First-principles data

[DFT-PBEsol] Rb2TeBr2Cl2I2 in C2/m: computed band gap = 1.7 eV
[DFT-HSE06] MgBi2O6 in P4_2/mnm: computed band gap = 1.0 eV [observed: optical gap 1.61 eV (diffuse reflectance)]
[DFT-PBEsol] MnNi2Zn in R-3m (remark: not the ground state): computed band gap = 0.0 eV
[HSE06+D3(BJ)] Pd3SeS5 in R3, -1% (0001) biaxial strain: computed band gap = 0.0 eV
[AM05] Y3ZrO in Pm-3m: computed band gap = 0.0 eV
[DFT (LDA)] BaSrHf2O6 in R3m: computed band gap = 3.5 eV
[DFT (LDA)] Tl2GeClBr5 in I4mm: computed band gap = 0.7 eV
[DFT-PBEsol] ordered Mg0.25Cd0.75Se in P-4m2: computed band gap = 0.9 eV
[DFT-HSE06] Cd4SnO5 in I4: computed band gap = 1.8 eV
[r²SCAN+D3(BJ)] F in I4/m: computed band gap = 3.7 eV
[evGW0@PBEsol] ZrPt2Se6 in C2/m, +2.4% (001) biaxial strain: computed band gap = 1.0 eV
[DFT-HSE06] Na4ZnBi2 in R-3m: computed band gap = 0.6 eV